Calculated properties

formula & functional & remark & VBO (film − the substrate) [eV] & CBO (film − the substrate) [eV] \\
\hline
Cu$_2$HgSiS$_4$(110) covered by FeF$_2$(110) & r2SCAN+rVV10 with HSE06 band edges & - & -0.336 & 1.73 \\
P63/mmc MoS2(0001) on C2/m Y2Si2O7(110) & r2SCAN+rVV10 with HSE06 band edges & - & 2.01 & -3.16 \\
Fm-3m BaF2(110) on Fm-3m Mg2Si(110), fit 3 & r2SCAN+rVV10 with HSE06 band edges & - & -6.69 & 1.60 \\
Cu$_3$TaSe$_4$(110) covered by CaF$_2$(110) & r2SCAN+rVV10 with HSE06 band edges & - & -4.17 & 2.93 \\
P42/mnm SnO2(100) on P63mc AlN(10-10) & r2SCAN+rVV10 with HSE06 band edges & - & -0.583 & -3.37 \\
Ba$_3$MgNb$_2$O$_9$(01$\bar{1}$1) covered by InGaAs$_2$(112) [zincblende (110)], fit 3 & r2SCAN+rVV10 with HSE06 band edges & - & 3.29 & -0.410 \\
manganese titanate (10-14)/barium hexafluorostannate (01-12) & r2SCAN+rVV10 with HSE06 band edges & - & 4.05 & -0.350 \\
Si(111) covered by OsSi(100), fit 2 & r2SCAN+rVV10 with HSE06 band edges & - & 0.495 & 0.173 \\
P63/mmc LiO(11-20) on P42/mnm TiO2(100), fit 3 & r2SCAN+rVV10 with HSE06 band edges & - & -0.155 & 0.833 \\
NdB$_3$O$_6$(10$\bar{1}$) covered by BiInO$_3$(110) & r2SCAN+rVV10 with HSE06 band edges & 4f levels left out & 0.960 & -2.65 \\
TaON(111) covered by GdTaO$_4$(11$\bar{1}$) & r2SCAN+rVV10 with HSE06 band edges & 4f levels left out & -1.50 & 1.02 \\
hexagonal MoTe$_2$(0001) covered by BP(110) & r2SCAN+rVV10 with HSE06 band edges & - & -0.459 & 0.283 \\